Mo2HfO (Cmmm) by LAK → density of states within about 0.2 eV of the Fermi level 0.617 states/eV per atom, mean Fermi velocity 4.015 10⁵ m/s
WNiB (Cmcm), on the lattice of TaNiB by DFT-PBEsol → density of states within about 0.2 eV of the Fermi level 0.523 states/eV per atom, Drude plasma energy (mean over directions) 4.744 eV, resistivity times mean free path, ρλ (mean over directions) 10.39 10⁻¹⁶ Ω m²